DFT results

According to DFT-PBEsol, Al6N5As in P31m has an elastic modulus C33 of 322.9 GPa, an elastic modulus C44 of 83.59 GPa, a Poisson's ratio (Voigt–Reuss–Hill average) of 0.264, a v_L (polycrystal) of 9.033 km/s, an aggregate shear-wave velocity V_S of 5.117 km/s and a Debye temperature (elastic) of 741.2 K.